| formula | symmetry | system | functional | remark | result |
|---|---|---|---|---|---|
| C15 V₂Ta | Fd-3m | Pt on the vanadium site, 1 out of 16 | PBEsol | - | near-Fermi-level density of states (DOS, window half-width ≈ 0.4 eV) 0.769 states/eV per atom |
| BiZrSc | I4/mmm | neutral Bi vacancy, relative to the pure elements, supercell of 30 atoms | PET-OMat-S (machine-learned potential) | - | formation energy E_f 3.33 eV |
| In₃Au₄Sb | I4/mmm | - | r²SCAN | doubtful | near-Fermi-level density of states (DOS, window half-width ≈ 0.4 eV) 0.316 states/eV per atom |
| Ga3NPSb | Cm | (010) surface, 3.7 Å film | HSE06 | - | ionization potential (IP) 5.86 eV |
| zinc-blende GaN | F-43m | Ru substituting for Ga, 1 in 16 | r²SCAN | - | lattice constant a 4.514 Å; avg. dopant–NN distance (4 neighbors) 2.015 Å; relative change in volume per atom 1.107 % |
| CrTi₂Zr₂N₅(110) | I4/mmm | film 8.7 angstroms in thickness | MACE-MPA-0 (machine-learned potential) | - | surface energy per unit area 1.20 J m-2 |
| Ba₃Sb₂P | P-62m | Sn on the Sb site, doped with 25% tin | SCAN | - | total spin moment per cell 1 Bohr magnetons; highest spin magnetic moment among all atomic sites 0.224 Bohr magnetons |
| RhIr₂(001) | Immm | film 8.1 angstroms in thickness | v2-sregTM | - | work function Φ 4.85 eV |
| RhLaGe | - | (11-20)-oriented film, ~8 Å thick, indexed on the ordered crystal's axes, outermost Ge replaced by Si | HSE06 | doubtful: this k-mesh is coarse for a metal | work function Φ 3.84 eV |
| In4PAsSb2 | P-4m2 | neutral P vacancy, 32-atom cell | r²SCAN | - | average displacement of first-nearest-neighbor atoms away from the defect site -0.183 Å; maximum atomic displacement in the host lattice 0.235 Å |
| Hf3VS4Se4 | Pm | sheet, 1 layer | BEEF-vdW | - | net magnetization 0.09 μB/atom |
| Cd2Sn2AsSb3 | C2 | Bi substituting for Cd, 1 in 8 | SOGGA | doubtful | substitution energy 1.11 eV |
| MnRhCoZn | F-43m | - | GAM | - | near-Fermi-level density of states (DOS, window half-width ≈ 0.2 eV) 1.083 states/eV per atom; average Fermi velocity 1.990 10⁵ m/s; spin polarization P close to the Fermi level -54.50 %; highest spin magnetic moment among all atomic sites 3.464 Bohr magnetons |
| GaAlSc₆O₂ | Fmmm | - | SevenNet-l3i5 (machine-learned potential) | - | formation energy -1.44 eV per atom |
| CoGe2 | Fm-3m | - | r²SCAN+rVV10 | - | cell volume per atom 14.5 A^3/atom |
| LuLi₂KSb₂(11-20) | P-3m1 | film 4.6 angstroms in thickness | rMS-RPBEl | doubtful: it includes the strain energy of another functional's geometry | surface energy per unit area 0.44 J m-2 |